Calculated properties

When KLiNb2O6 in R3m (-1.6% biaxial strain in the (0001) plane) is calculated with DFT-r2SCAN (remark: doubtful), the orientationally averaged effective hole mass (harmonic average) is 2.018 m₀.

We ran DFT (LDA) on rhombohedral Ga₂TeSe in R3m, #160 (-3.6% biaxial strain in the (0001) plane) and found that its wavenumber of the lowest-lying optical phonon at the Brillouin zone centre (negative if imaginary) is 50.25 1/cm.

We ran DFT-PBEsol on a sheet of In2SbCl and found that its CBM effective mass is 0.27 m₀.

We ran DFT-PBE on a sheet of CoCl2 (+2.4% biaxial strain in its plane) and found that its wavenumber of the lowest-lying optical phonon at the Brillouin zone centre (negative if imaginary) is 146.6 1/cm.